- dissociation of CO from adsorbed Rh(acac)(CO)2, leaving Rh(acac)(CO)* and CO*, on Rh(211) with 11.2 H per nm² precovered, 1.78 nm² cell, acac: acetylacetonate: harmonic transition-state theory on optB88-vdW//rev-vdW-DF2 (remark: the same calculation in rev-vdW-DF2 missed its lab check on clean surfaces' barriers; may be too fast, as any rise to the separated fragments isn't counted) log10(kf/s⁻¹) at 200 °C 11.7, log10(kf/s⁻¹) at 300 °C 11.9, log10(kf/s⁻¹) at 400 °C 12.1, log10 of the reactive sticking probability at 300 °C, assuming no blocking by the layer 0.0